{"compound": "Zr₄Al₇B", "space_group": "P6̄m2, hexagonal", "method": "HSE06", "mean atomic volume [Å³ per atom]": 17}
{"compound": "BSiPN₄", "space_group": "R3, rhombohedral", "system": "+4.5% biaxial strain in the (10-10) plane", "method": "optPBE-vdW", "mean atomic volume [Å³ per atom]": 13}
{"compound": "Y₂Zn₃Al", "space_group": "Cm, monoclinic", "method": "PBEsol", "mean atomic volume [Å³ per atom]": 19}
{"compound": "CrGe₂", "space_group": "P6₂22, hexagonal", "method": "PBEsol", "mean atomic volume [Å³ per atom]": 13}